SnIrScMg (F-43m) by MACE-MPA-0 (machine-learned potential) => elastic modulus C11 118.0 GPa, elastic modulus C12 121.3 GPa, elastic modulus C44 70.11 GPa
Mo2Zr3 (R-3m) by SevenNet-0 (machine-learned potential) => elastic modulus C11 132.0 GPa, elastic modulus C12 131.8 GPa, elastic modulus C13 129.8 GPa, elastic modulus C33 158.8 GPa, elastic modulus C44 13.03 GPa
NbScGe (P4/nmm) by PBEsol (remark: doubtful: the cell is unstable against strain in DFT) => elastic modulus C11 109.2 GPa, elastic modulus C12 171.6 GPa, elastic modulus C13 74.19 GPa, elastic modulus C33 244.8 GPa, elastic modulus C44 65.39 GPa
Na2ScCl5 (P4/mmm) by PBEsol (remark: doubtful: the cell is unstable against strain in DFT) => elastic modulus C11 33.44 GPa, elastic modulus C12 3.09 GPa, elastic modulus C13 2.88 GPa, elastic modulus C33 69.68 GPa, elastic modulus C44 -21.43 GPa
CdTa3B8 (P6/mmm) by PBEsol (remark: doubtful: the cell is unstable against strain in DFT) => elastic modulus C11 538.1 GPa, elastic modulus C12 81.65 GPa, elastic modulus C13 83.01 GPa, elastic modulus C33 147.0 GPa, elastic modulus C44 -18.66 GPa
KIBr2 (P63/mmc) by SevenNet-l3i5 (machine-learned potential) => elastic modulus C11 6.86 GPa, elastic modulus C12 4.68 GPa, elastic modulus C13 7.66 GPa, elastic modulus C33 19.04 GPa, elastic modulus C44 0.24 GPa
Pt2AgSn (Fm-3m) by HSE06 (remark: doubtful: the cell is unstable against strain in DFT) => elastic modulus C11 158.6 GPa, elastic modulus C12 180.0 GPa, elastic modulus C44 62.53 GPa
GaLi2Rh (P4/mmm) by PET-MAD-S 1.6 (machine-learned potential) (remark: doubtful: the cell is unstable against strain in DFT) => elastic modulus C11 116.9 GPa, elastic modulus C12 135.5 GPa, elastic modulus C13 43.23 GPa, elastic modulus C33 109.7 GPa, elastic modulus C44 42.28 GPa
ZnPbSe2 (I-42d) by PBEsol (remark: doubtful: the cell is unstable against strain in DFT) => elastic modulus C11 106.1 GPa, elastic modulus C12 60.39 GPa, elastic modulus C13 35.20 GPa, elastic modulus C33 25.39 GPa, elastic modulus C44 8.05 GPa
V4SnN2O (P-6m2) by PET-OMat-S (machine-learned potential) => elastic modulus C11 238.5 GPa, elastic modulus C12 171.3 GPa, elastic modulus C13 298.2 GPa, elastic modulus C33 12.64 GPa, elastic modulus C44 71.63 GPa
MgAl3O (Pm-3m) by LDA (remark: doubtful: the cell is unstable against strain in DFT) => elastic modulus C11 43.87 GPa, elastic modulus C12 80.73 GPa, elastic modulus C44 -77.71 GPa
CuPtRhTa (F-43m) by PBEsol (remark: doubtful: the cell is unstable against strain in DFT) => elastic modulus C11 142.8 GPa, elastic modulus C12 303.3 GPa, elastic modulus C44 110.5 GPa